DFT results

Compound; Theory; Remark; Result
CH3N(CH2)CHCH(CH3)O* → CH3CH(O)CHN(CH2)CH2* + H* on the Si-terminated NiSi2(111) surface; harmonic transition-state theory on optB88-vdW//rev-vdW-DF2; "the same calculation in rev-vdW-DF2 missed its lab check on barriers; the barrier may be too low, as DFT didn't follow the whole path"; "decadic logarithm of the forward rate coefficient in s⁻¹ at 200 °C 4.4; decadic logarithm of the forward rate coefficient in s⁻¹ at 300 °C 5.7; decadic logarithm of the forward rate coefficient in s⁻¹ at 400 °C 6.7; log10 of the reverse rate constant in s⁻¹ at 300 °C, per site at unit coverages 5.4"
the reaction MoOCl2* → MoCl2* + O* on Si-terminated tetragonal MoSi2(112); harmonic transition-state theory on RPBE//rev-vdW-DF2; -; "decadic logarithm of the forward rate coefficient in s⁻¹ at 200 °C 9.9; decadic logarithm of the forward rate coefficient in s⁻¹ at 300 °C 10.3; decadic logarithm of the forward rate coefficient in s⁻¹ at 400 °C 10.7; log10 of the reverse rate constant in s⁻¹ at 300 °C, per site at unit coverages 4.3"
reaction Al(N(CH3)2)(CH3)2* → Al(N(CH3)2)(CH3)* + CH3* on Mo(321); harmonic transition-state theory on r²SCAN+rVV10//rev-vdW-DF2; the same calculation in rev-vdW-DF2 missed its lab check on barriers; "decadic logarithm of the forward rate coefficient in s⁻¹ at 200 °C 12.5; decadic logarithm of the forward rate coefficient in s⁻¹ at 300 °C 12.7; decadic logarithm of the forward rate coefficient in s⁻¹ at 400 °C 12.8; log10 of the reverse rate constant in s⁻¹ at 300 °C, per site at unit coverages 5.4; reactive sticking coefficient at 300 °C (log10) 0.0"
scission of surface-bound CHCHCHC into surface-bound CHCHC and CH on the Co/Si termination of CoSi(100); harmonic transition-state theory on r²SCAN+rVV10//rev-vdW-DF2; "the same calculation in rev-vdW-DF2 missed its lab check on barriers; the slab's lower magnetic state isn't used"; "decadic logarithm of the forward rate coefficient in s⁻¹ at 200 °C -2.2; decadic logarithm of the forward rate coefficient in s⁻¹ at 300 °C 0.6; decadic logarithm of the forward rate coefficient in s⁻¹ at 400 °C 2.5; log10 of the reverse rate constant in s⁻¹ at 300 °C, per site at unit coverages 4.2"